First-principles data

MgLa₁₂In₃ intermetallic in P4/mmm, no. 123 was studied in mBEEF, where its density of states N(E) averaged over approximately EF ± 0.4 eV equals 1.285 states/eV per atom.

Within GGA-PBEsol, a neutral palladium-site vacancy (V_{Pd}) (4-fold site) in strontium palladium gallium silicide SrPd₂GaSi in P4/nmm, no. 129 (40 atoms per supercell) is found to have a density of states N(E) averaged over approximately EF ± 0.4 eV of 0.549 states/eV per atom.